Computed values

DD-r2SCANH with spin-orbit coupling run on LaTiSbO6 (P312) finished: calculated band gap = 5.64 eV
rev-vdW-DF2 run on GeSe2 (R-3m) finished: ΔEf = -0.12 eV atom⁻¹; vs measured: GeSe2 (phase not stated): formation enthalpy -93.2 kJ/mol (single crystal, 298.15 K, mean of two discrepant calorimetric methods, uncertainty 12 kJ/mol, fluorine combustion)
r²SCAN run on Zr5TiN6 (P-3m1) finished: ω_log (r2SCAN) = 29.0 meV, λL (clean limit) = 37 nm, ξ_clean (r²SCAN) = 45 nm, superconducting gap variation over the Fermi surface (r2SCAN) = 36 %, λ⟨ω²⟩ (r2SCAN) = 1174 meV²
r2SCAN, harmonic run on Hf2B2N (R-3m) finished: frequency of the lowest-lying optic mode at the Brillouin-zone centre (r²SCAN, imaginary taken as negative) = 135 1/cm, r2SCAN frequency of the highest-lying Γ phonon before the LO-TO correction = 803 1/cm, lowest r2SCAN phonon frequency at zone-boundary points q = G/2 (negative if imaginary) = 86 1/cm, phonon ω_min (r2SCAN, negative if imaginary, else 0) = 0 1/cm, maximum phonon frequency (r2SCAN) = 803 1/cm, r²SCAN mean phonon frequency = 413 1/cm
r²SCAN run on YBeTaO5 (110) (C2/c) (remark: perhaps lowered by a distortion) finished: surface formation energy = 0.91 J m⁻²
HSE06 run on BaBi2Si3O9(TeO3) (P2_13) finished: calculated band gap = 5.03 eV
the Bethe-Salpeter equation for an X-ray absorption spectrum (on r2SCAN's bands) run on (SF3)(BF4) (trifluorosulfonium tetrafluoroborate) (Cc) finished: Bethe–Salpeter S 1s photoabsorption cross section at the lowest-energy peak = 1.45 Mb
HSE06 run on LuAgMgTe3 (R3m) finished: calculated Eg (direct) = 2.64 eV
r2SCAN, for the best-conducting or the mean polarisation run on Li4CuAl4Si3 (P-43m) (remark: above a zero of ε1 at 2.07 eV that is too damped to count) finished: first plasmon energy Ep (best-conducting or mean polarisation) = 14.72 eV
Boltzmann equation in r2SCAN run on CsTlBa2V2O8 (P2_1), temperature: 300 finished: average lattice thermal conductivity at room temperature (r2SCAN) = 0.53 W m-1 K-1, smallest principal value of the lattice thermal conductivity tensor at room temperature from the Boltzmann transport equation with r²SCAN = 0.51 W m-1 K-1, max/min LTC anisotropy at room temperature (DFT-r2SCAN + BTE) = 1.13, average phonon broadening relative to mode frequency at room temperature from the BTE with the r2SCAN functional = 6.92 %, wave-like tunneling fraction of the lattice thermal conductivity at room temperature from the Boltzmann transport equation with r2SCAN = 51.27 %
r²SCAN run on Y2BiO (P4/nmm) finished: minimum eigenvalue of the electron-phonon resistivity tensor ρe-ph at room temperature = 31.52 μΩ-cm, maximum-to-minimum directional resistivity ratio = 17.20, phonon contribution to the resistivity at 77 K (Ziman formula, r2SCAN meta-GGA) = 7.76 μΩ-cm, phonon-limited temperature coefficient of resistivity α (r2SCAN, 300 K) = 0.367 % per K, electron transport lifetime τtr at room temperature (Drude model, r2SCAN) = 8.8 fs, r2SCAN plasma frequency = 3.48 eV
PBEsol run on Mg3GeBr3 (Pm-3m) finished: density = 3.80 g/cc, formation energy with respect to competing phases = 279 meV per atom, N(EF) = 0.73 per eV per atom
r²SCAN run on NbBeSi (Immm) finished: cell volume per atom = 12.9 Å3/atom
PBEsol run on K2Mo3ReO12 (R-3m) finished: minimum eigenvalue of the electron-phonon resistivity tensor ρe-ph at room temperature = 8.97 μΩ-cm, maximum-to-minimum directional resistivity ratio = 3.25, Ziman resistivity ρe-ph at T = 77 K = 0.64 μΩ-cm, temperature coefficient of the phonon-limited resistivity at room temperature = 0.525 % per K, electron momentum relaxation time at room temperature (Drude model) = 28.6 fs, DFT-PBEsol intraband plasma frequency = 3.83 eV
r2SCAN+U run on Nd3Ni2TaO9 (P2_1/c) finished: ΔEf = -3.02 eV atom⁻¹
r²SCAN run on TiCoB (P-62m) finished: ΔEf = -0.68 eV atom⁻¹
r²SCAN run on LuGeAsTe4 (Pnma) finished: ΔEf = -0.53 eV atom⁻¹
r²SCAN run on Sc4N3 (Cmmm) finished: ΔEf = -1.85 eV atom⁻¹
HSE06 with spin-orbit coupling where it matters, at 300 K run on ScSbSe2S (I4/m), carriers: electrons finished: conduction-band DOS effective mass from HSE06 = 1.50 m_e
r2SCAN's bands fitted to HSE06's (with spin-orbit coupling) run on Ca2FePdH6 (C2/m) finished: HSE06+SOC band gap of the bands used (negative for band overlap) = 1.71 eV
r²SCAN run on Na2YScSe4 (R-3m) finished: cell volume per atom = 24.3 Å3/atom
r2SCAN, from the optical spectrum run on Zr9S2 (P2_1/c) finished: ωp,intra = 1.70 eV
r2SCANh run on AlRe3O12 (R3m) finished: calculated band gap = 5.04 eV
r²SCAN run on Ca6CBi2 (P4/mmm) finished: density = 4.29 g/cc, formation energy with respect to competing phases = 56 meV per atom, cohesive energy of the solid = 3.36 eV atom⁻¹
r2SCAN+rVV10 run on ErOCl (R-3m), temperature: 300 finished: κ_lat along the highest-conductivity axis (T = 300 K, r2SCAN+rVV10) = 19.6 W m-1 K-1, isotope-pure κph at room temperature, averaged over directions (BTE, r2SCAN) = 13.82 W m-1 K-1, 4-phonon to total scattering rate ratio for heat-carrying modes (phonon BTE, r2SCAN, 300 K) = 4.0 %, phonon mean free path at which the normalized cumulative κL reaches 0.5 (BTE with r2SCAN, T = 300 K) = 44.8 nm, κ_lat along the a axis at room temperature from the phonon Boltzmann equation in r2SCAN = 19.62 W m-1 K-1, κL along b at room temperature (r2SCAN, phonon BTE) = 19.62 W m-1 K-1
Boltzmann equation in PET-MAD, on a structure that the potential relaxed and DFT didn't run on BaMgPt2O6 (P6_3/mcm), temperature: 300 finished: average lattice thermal conductivity at room temperature from the Boltzmann transport equation with a machine-learned potential = 9.16 W m-1 K-1, largest principal value of the lattice thermal conductivity tensor at room temperature (machine learning interatomic potential, phonon BTE) = 12.61 W m-1 K-1, lowest directional lattice thermal conductivity at room temperature from the Boltzmann transport equation with a machine-learning interatomic potential = 2.26 W m-1 K-1, κph anisotropy ratio (max/min, 300 K, MLFF + BTE) = 5.59, orientation-averaged phonon thermal conductivity at room temperature excluding phonon-isotope scattering (BTE with MLIP force constants) = 9.45 W m-1 K-1, average phonon linewidth as a percentage of frequency at room temperature from a BTE calculation with a machine learning potential (MLP) = 1.04 %
PBEsol run on CuBeAlO3 (R3m), temperature: 300, grain: 20 finished: κL along the c axis at room temperature from the phonon BTE with PBEsol = 62.40 W m-1 K-1
r²SCAN run on ScGe3 (100) (Pm-3m) finished: surface formation energy = 0.44 J m⁻²
HSE06 run on InSiTe3 (P-31m) finished: calculated Eg (direct) = 1.26 eV
HSE06 run on Ti3Sn2O10 (Cmm2) finished: ΔEf = -2.55 eV atom⁻¹
r2SCAN+U+rVV10 run on Ca2FeTaO6 (R3) finished: density = 5.83 g/cc, formation energy with respect to competing phases = 22 meV per atom
Boltzmann equation in PET-MAD, on a structure that the potential relaxed and DFT didn't run on BSCl (P63mc), temperature: 300, grain: 20 finished: average lattice thermal conductivity at room temperature from the Boltzmann transport equation with a machine-learned potential = 32.54 W m-1 K-1, largest principal value of the lattice thermal conductivity tensor at room temperature (machine learning interatomic potential, phonon BTE) = 48.17 W m-1 K-1, lowest directional lattice thermal conductivity at room temperature from the Boltzmann transport equation with a machine-learning interatomic potential = 1.27 W m-1 K-1, κph anisotropy ratio (max/min, 300 K, MLFF + BTE) = 38.04, orientation-averaged phonon thermal conductivity at room temperature excluding phonon-isotope scattering (BTE with MLIP force constants) = 36.11 W m-1 K-1, average phonon linewidth as a percentage of frequency at room temperature from a BTE calculation with a machine learning potential (MLP) = 0.62 %